Calculated properties

At the r²SCAN level, VTaO₅ [No. 14] shows a highest infrared-active longitudinal optical mode frequency of 1070 1/cm.